Calculated properties

reaction of Al(C2H5)3 with CH3CH2OH to form Al(CH3CH2O)(C2H5)2 and C2H6 in the gas phase by transition-state theory with Eckart tunneling on PBE0-D3(BJ)//ωB97X-D3(BJ) (remark: the same calculation in ωB97M-V missed its lab check on rates; overstated, as the saddle lies below the reactants) => log10 of the rate constant in cm³ molecule⁻¹ s⁻¹ (100 °C, high-pressure limit) -11.1, log10 of the rate constant in cm³ molecule⁻¹ s⁻¹ (200 °C, high-pressure limit) -12.0, log10 of the rate constant in cm³ molecule⁻¹ s⁻¹ (300 °C, high-pressure limit) -12.5, log10 of the rate constant in cm³ molecule⁻¹ s⁻¹ (400 °C, high-pressure limit) -12.9
the gas-phase protolysis Sn(CH3O)2Cl2 + CH3OH → Sn(CH3O)3Cl + HCl by transition-state theory with Eckart tunneling on PW6B95-D3(BJ)//ωB97X-D3(BJ) (remark: the same calculation in ωB97M-V missed its lab check on rates) => log10 of the rate constant in cm³ molecule⁻¹ s⁻¹ (100 °C, high-pressure limit) -21.2, log10 of the rate constant in cm³ molecule⁻¹ s⁻¹ (200 °C, high-pressure limit) -19.8, log10 of the rate constant in cm³ molecule⁻¹ s⁻¹ (300 °C, high-pressure limit) -18.8, log10 of the rate constant in cm³ molecule⁻¹ s⁻¹ (400 °C, high-pressure limit) -18.1
gas-phase protolysis Sc(Me-amd)Cp2 + N2H4 → Sc(Me-amd)(NH2NH)Cp + CpH, Me-amd: N,N'-dimethylacetamidinate by transition-state theory with Eckart tunneling on PBE0-D3(BJ)//ωB97X-D3(BJ) (remark: the same calculation in ωB97M-V missed its lab check on rates) => log10 of the rate constant in cm³ molecule⁻¹ s⁻¹ (100 °C, high-pressure limit) -27.5, log10 of the rate constant in cm³ molecule⁻¹ s⁻¹ (200 °C, high-pressure limit) -25.0, log10 of the rate constant in cm³ molecule⁻¹ s⁻¹ (300 °C, high-pressure limit) -23.3, log10 of the rate constant in cm³ molecule⁻¹ s⁻¹ (400 °C, high-pressure limit) -22.0
gas-phase ligand transfer SiH2(CH3)N(CH3)2 + BH3 → SiH3N(CH3)2 + BH2CH3 by transition-state theory with Eckart tunneling on PW6B95-D3(BJ)//ωB97X-D3(BJ) (remark: not checked against measurements) => log10 of the rate constant in cm³ molecule⁻¹ s⁻¹ (100 °C, high-pressure limit) -17.2, log10 of the rate constant in cm³ molecule⁻¹ s⁻¹ (200 °C, high-pressure limit) -16.6, log10 of the rate constant in cm³ molecule⁻¹ s⁻¹ (300 °C, high-pressure limit) -16.2, log10 of the rate constant in cm³ molecule⁻¹ s⁻¹ (400 °C, high-pressure limit) -15.8
gas-phase abstraction Cu(P(CH3)3)(acac) + OH → Cu(CH3C(O)CHC(CH2)O)(P(CH3)3) + H2O, acac: acetylacetonate by transition-state theory with Eckart tunneling on ωB97M-V//ωB97X-D3(BJ) (remark: not checked against measurements) => log10 of the rate constant in cm³ molecule⁻¹ s⁻¹ (100 °C, high-pressure limit) -12.7, log10 of the rate constant in cm³ molecule⁻¹ s⁻¹ (200 °C, high-pressure limit) -12.7, log10 of the rate constant in cm³ molecule⁻¹ s⁻¹ (300 °C, high-pressure limit) -12.8, log10 of the rate constant in cm³ molecule⁻¹ s⁻¹ (400 °C, high-pressure limit) -12.8
reaction of Zr(NH2)Cl3 with NH3 to form Zr(NH2)2Cl2 and HCl in the gas phase by transition-state theory with Eckart tunneling on ωB97M-V//ωB97X-D3(BJ) (remark: this method missed its lab check on rates; a lower saddle may exist) => log10 of the rate constant in cm³ molecule⁻¹ s⁻¹ (100 °C, high-pressure limit) -25.1, log10 of the rate constant in cm³ molecule⁻¹ s⁻¹ (200 °C, high-pressure limit) -22.7, log10 of the rate constant in cm³ molecule⁻¹ s⁻¹ (300 °C, high-pressure limit) -21.0, log10 of the rate constant in cm³ molecule⁻¹ s⁻¹ (400 °C, high-pressure limit) -19.9
gas-phase reaction MoCp2 + SiH3NHSiH3 → MoH(N(SiH3)2)Cp2, second reactant: a molecular model of an imide bridge; surface modeled: silicon nitride by transition-state theory with Eckart tunneling on PW6B95-D3(BJ)//ωB97X-D3(BJ) (remark: not checked against measurements; needs a change of spin, so may be far slower; another path, which needs no crossing of spins, may set the rate) => log10 of the rate constant in cm³ molecule⁻¹ s⁻¹ (100 °C, singlet path, high-pressure limit) -20.9, log10 of the rate constant in cm³ molecule⁻¹ s⁻¹ (200 °C, singlet path, high-pressure limit) -19.9, log10 of the rate constant in cm³ molecule⁻¹ s⁻¹ (300 °C, singlet path, high-pressure limit) -19.2, log10 of the rate constant in cm³ molecule⁻¹ s⁻¹ (400 °C, singlet path, high-pressure limit) -18.6
gas-phase insertion reaction of SiF2 with WOF4 giving WO(SiF3)F3 by transition-state theory with Eckart tunneling on PW6B95-D3(BJ)//ωB97X-D3(BJ) (remark: the same calculation in ωB97M-V missed its lab check on rates; overstated, as the saddle lies below the reactants; may be far slower at low pressure) => log10 of the rate constant in cm³ molecule⁻¹ s⁻¹ (100 °C, high-pressure limit) -13.7, log10 of the rate constant in cm³ molecule⁻¹ s⁻¹ (200 °C, high-pressure limit) -13.8, log10 of the rate constant in cm³ molecule⁻¹ s⁻¹ (300 °C, high-pressure limit) -13.9, log10 of the rate constant in cm³ molecule⁻¹ s⁻¹ (400 °C, high-pressure limit) -13.9
the gas-phase oxidative addition PtCl2(CO)2 + SiHCl3 → PtH(SiCl3)Cl2(CO)2 by transition-state theory with Eckart tunneling on PBE0-D3(BJ)//ωB97X-D3(BJ) (remark: the same calculation in ωB97M-V missed its lab check on rates; may be far slower at low pressure) => log10 of the rate constant in cm³ molecule⁻¹ s⁻¹ (100 °C, high-pressure limit) -30.0, log10 of the rate constant in cm³ molecule⁻¹ s⁻¹ (200 °C, high-pressure limit) -26.8, log10 of the rate constant in cm³ molecule⁻¹ s⁻¹ (300 °C, high-pressure limit) -24.7, log10 of the rate constant in cm³ molecule⁻¹ s⁻¹ (400 °C, high-pressure limit) -23.2
the gas-phase silylation Ti(CH3)2Cp2 + Si2H6 → Ti(SiH3)(CH3)Cp2 + SiH3CH3 by transition-state theory with Eckart tunneling on ωB97M-V//ωB97X-D3(BJ) (remark: not checked against measurements; part of the path wasn't followed, so the barrier may be higher) => log10 of the rate constant in cm³ molecule⁻¹ s⁻¹ (100 °C, high-pressure limit) -42.0, log10 of the rate constant in cm³ molecule⁻¹ s⁻¹ (200 °C, high-pressure limit) -36.3, log10 of the rate constant in cm³ molecule⁻¹ s⁻¹ (300 °C, high-pressure limit) -32.5, log10 of the rate constant in cm³ molecule⁻¹ s⁻¹ (400 °C, high-pressure limit) -29.9
gas-phase abstraction Cu(P(CH3)3)(acac) + O → Cu(P(CH2)(CH3)2)(acac) + OH, acac: acetylacetonate by transition-state theory with Eckart tunneling on PBE0-D3(BJ)//ωB97X-D3(BJ) (remark: not checked against measurements; in ωB97M-V at 300 °C it's limited by collisions, so only an upper bound; overstated, as the saddle lies below the reactants; the pair may be trapped as a complex) => log10 of the rate constant in cm³ molecule⁻¹ s⁻¹ (100 °C, high-pressure limit) -9.2, log10 of the rate constant in cm³ molecule⁻¹ s⁻¹ (200 °C, high-pressure limit) -9.2, log10 of the rate constant in cm³ molecule⁻¹ s⁻¹ (300 °C, high-pressure limit) -9.2, log10 of the rate constant in cm³ molecule⁻¹ s⁻¹ (400 °C, high-pressure limit) -9.1
homogeneous gas reaction in which SnHCl3 and BH3 swap ligands to yield SnH2Cl2 and BH2Cl by transition-state theory with Eckart tunneling on r2SCAN-D4//ωB97X-D3(BJ) (remark: not checked against measurements; overstated, as the saddle lies below the reactants) => log10 of the rate constant in cm³ molecule⁻¹ s⁻¹ (100 °C, high-pressure limit) -12.0, log10 of the rate constant in cm³ molecule⁻¹ s⁻¹ (200 °C, high-pressure limit) -12.3, log10 of the rate constant in cm³ molecule⁻¹ s⁻¹ (300 °C, high-pressure limit) -12.4, log10 of the rate constant in cm³ molecule⁻¹ s⁻¹ (400 °C, high-pressure limit) -12.5
the gas-phase oxidative addition Ru(CH3)Cp(CO) + CH3OH → RuH(CH3O)(CH3)Cp(CO) by transition-state theory with Eckart tunneling on PBE0-D3(BJ)//ωB97X-D3(BJ) (remark: the same calculation in ωB97M-V missed its lab check on rates; may be far slower at low pressure) => log10 of the rate constant in cm³ molecule⁻¹ s⁻¹ (100 °C, high-pressure limit) -19.6, log10 of the rate constant in cm³ molecule⁻¹ s⁻¹ (200 °C, high-pressure limit) -18.7, log10 of the rate constant in cm³ molecule⁻¹ s⁻¹ (300 °C, high-pressure limit) -18.1, log10 of the rate constant in cm³ molecule⁻¹ s⁻¹ (400 °C, high-pressure limit) -17.6
homogeneous gas reaction in which AlH2(C2H5) and SiH4 swap ligands to yield AlH3 and SiH3CH2CH3 by transition-state theory with Eckart tunneling on ωB97M-V//ωB97X-D3(BJ) (remark: not checked against measurements) => log10 of the rate constant in cm³ molecule⁻¹ s⁻¹ (100 °C, high-pressure limit) -26.8, log10 of the rate constant in cm³ molecule⁻¹ s⁻¹ (200 °C, high-pressure limit) -24.1, log10 of the rate constant in cm³ molecule⁻¹ s⁻¹ (300 °C, high-pressure limit) -22.2, log10 of the rate constant in cm³ molecule⁻¹ s⁻¹ (400 °C, high-pressure limit) -20.9
the gas-phase protolysis Ir(Me-amd)(CO)2 + HCOOH → Ir(HCOO)(CO)2 + HMe-amd, HMe-amd: N,N'-dimethylacetamidine, Me-amd: N,N'-dimethylacetamidinate by transition-state theory with Eckart tunneling on PW6B95-D3(BJ)//ωB97X-D3(BJ) (remark: the same calculation in ωB97M-V missed its lab check on rates) => log10 of the rate constant in cm³ molecule⁻¹ s⁻¹ (100 °C, high-pressure limit) -20.5, log10 of the rate constant in cm³ molecule⁻¹ s⁻¹ (200 °C, high-pressure limit) -19.5, log10 of the rate constant in cm³ molecule⁻¹ s⁻¹ (300 °C, high-pressure limit) -18.8, log10 of the rate constant in cm³ molecule⁻¹ s⁻¹ (400 °C, high-pressure limit) -18.2
homogeneous gas reaction in which GeCl3CH2CH3 and Zn(C2H5)2 swap ligands to yield GeCl2(CH2CH3)2 and Zn(C2H5)Cl by transition-state theory with Eckart tunneling on ωB97M-V//ωB97X-D3(BJ) (remark: not checked against measurements) => log10 of the rate constant in cm³ molecule⁻¹ s⁻¹ (100 °C, high-pressure limit) -26.3, log10 of the rate constant in cm³ molecule⁻¹ s⁻¹ (200 °C, high-pressure limit) -24.3, log10 of the rate constant in cm³ molecule⁻¹ s⁻¹ (300 °C, high-pressure limit) -22.9, log10 of the rate constant in cm³ molecule⁻¹ s⁻¹ (400 °C, high-pressure limit) -21.9